{"formula": "SrPtIn", "sg": "P-62m", "xc": "DFT (r2SCAN)", "Pt–In nearest-neighbor distance [Å]": 2.87, "Sr–Pt nearest-neighbor distance [Å]": 3.16}
{"formula": "Ti₃Ta₃Sn₂", "sg": "R32", "xc": "DFT (r2SCAN)", "Ti–Ta nearest-neighbor distance [Å]": 2.63, "Ti–Sn nearest-neighbor distance [Å]": 2.91}
{"formula": "Ca2BN2", "sg": "I4/mmm", "xc": "DFT (r2SCAN)", "B–N nearest-neighbor distance [Å]": 1.35, "Ca–N nearest-neighbor distance [Å]": 2.45}
{"formula": "ScGa", "sg": "I4₁/amd", "xc": "DFT (r2SCAN)", "nearest-neighbour Ga–Ga distance [Å]": 2.56, "Sc–Ga nearest-neighbor distance [Å]": 2.86}
{"formula": "Ir3ZnGa2", "sg": "P4/mmm", "xc": "DFT (r2SCAN)", "Ir–Ga nearest-neighbor distance [Å]": 2.57, "Ir–Zn nearest-neighbor distance [Å]": 2.63}
{"formula": "Rb₂OsCl₆", "sg": "I4/mmm", "xc": "r²SCAN+rVV10", "Os–Cl nearest-neighbor distance [Å]": 2.31, "Rb–Cl nearest-neighbor distance [Å]": 3.44}
{"formula": "Hf₃Zr₃IrBi₂", "sg": "P-62m", "xc": "DFT (r2SCAN)", "Hf–Ir nearest-neighbor distance [Å]": 2.66, "Zr–Bi nearest-neighbor distance [Å]": 3.05}
{"formula": "Ni₂₁Ga₂B₆", "sg": "Fm-3m", "xc": "DFT (r2SCAN)", "Ni–B nearest-neighbor distance [Å]": 2.06, "Ni–Ga nearest-neighbor distance [Å]": 2.38, "nearest-neighbour Ni–Ni distance [Å]": 2.39}
{"formula": "HfRhGa4", "sg": "Cmcm", "xc": "DFT (r2SCAN)", "Rh–Ga nearest-neighbor distance [Å]": 2.42, "nearest-neighbour Ga–Ga distance [Å]": 2.63, "Hf–Ga nearest-neighbor distance [Å]": 2.72}
{"formula": "CrZrTi2S6", "sg": "R3", "xc": "DFT (r2SCAN)", "Cr–S nearest-neighbor distance [Å]": 2.42, "Ti–S nearest-neighbor distance [Å]": 2.47, "Zr–S nearest-neighbor distance [Å]": 2.56}
{"formula": "HoPd₃S₄", "sg": "Pm-3n", "xc": "DFT (r2SCAN)", "Pd–S nearest-neighbor distance [Å]": 2.35, "Ho–S nearest-neighbor distance [Å]": 2.88}
{"formula": "RbAg₂VBr₈", "sg": "P-1", "xc": "r²SCAN+rVV10", "V–Br nearest-neighbor distance [Å]": 2.40, "Ag–Br nearest-neighbor distance [Å]": 2.66, "Rb–Br nearest-neighbor distance [Å]": 3.38}
{"formula": "ScZr3Fe", "sg": "Pnma", "xc": "DFT (r2SCAN)", "Zr–Fe nearest-neighbor distance [Å]": 2.59, "Sc–Fe nearest-neighbor distance [Å]": 2.67, "Sc–Zr nearest-neighbor distance [Å]": 3.12}
{"formula": "Ba₂Pd₅Ge₄", "sg": "Fmmm", "xc": "DFT (r2SCAN)", "Pd–Ge nearest-neighbor distance [Å]": 2.50, "Ba–Pd nearest-neighbor distance [Å]": 3.51}
{"formula": "CsTlAg2I4", "sg": "I222", "xc": "r²SCAN+rVV10", "Ag–I nearest-neighbor distance [Å]": 2.65, "Tl–I nearest-neighbor distance [Å]": 3.47, "Cs–I nearest-neighbor distance [Å]": 3.73}
{"formula": "Cr₃SiB₄", "sg": "Pmmm", "xc": "DFT (r2SCAN)", "nearest-neighbour B–B distance [Å]": 1.72, "Si–B nearest-neighbor distance [Å]": 2.10, "Cr–B nearest-neighbor distance [Å]": 2.16}
{"formula": "Cs₂BeSiS₄", "sg": "Fddd", "xc": "r²SCAN+rVV10", "Si–S nearest-neighbor distance [Å]": 2.12, "Be–S nearest-neighbor distance [Å]": 2.13, "Cs–S nearest-neighbor distance [Å]": 3.56}
{"formula": "C₂₄H₂₄MnN₆O₈S₂", "sg": "P-1", "xc": "r²SCAN+rVV10", "H–O nearest-neighbor distance [Å]": 0.98, "N–H nearest-neighbor distance [Å]": 1.02, "H–C nearest-neighbor distance [Å]": 1.08, "nearest-neighbour N–N distance [Å]": 1.26, "nearest-neighbour C–C distance [Å]": 1.38, "O–S nearest-neighbor distance [Å]": 1.46}
{"formula": "BaCuZnAl", "sg": "R3m", "xc": "DFT (r2SCAN)", "Cu–Al nearest-neighbor distance [Å]": 2.52, "Zn–Al nearest-neighbor distance [Å]": 2.56, "Ba–Cu nearest-neighbor distance [Å]": 3.25}
{"formula": "TiNi₅Al₄", "sg": "P4/mmm", "xc": "DFT (r2SCAN)", "Ni–Al nearest-neighbor distance [Å]": 2.46, "Ti–Ni nearest-neighbor distance [Å]": 2.63}
{"formula": "Tm₅Ir₃", "sg": "P4/ncc", "xc": "DFT (r2SCAN)", "Tm–Ir nearest-neighbor distance [Å]": 2.79}
{"formula": "Fe4NiPd2Pt2", "sg": "C2/m", "xc": "DFT (r2SCAN)", "Ni–Pd nearest-neighbor distance [Å]": 2.58, "Fe–Pd nearest-neighbor distance [Å]": 2.60, "Fe–Pt nearest-neighbor distance [Å]": 2.62}
{"formula": "Pd₇Bi", "sg": "Fm-3m", "xc": "DFT (r2SCAN)", "Pd–Bi nearest-neighbor distance [Å]": 2.83, "nearest-neighbour Pd–Pd distance [Å]": 2.83}
{"formula": "AgV₂Br₆", "sg": "P-31m", "xc": "r²SCAN+U+rVV10", "V–Br nearest-neighbor distance [Å]": 2.58, "Ag–Br nearest-neighbor distance [Å]": 2.85}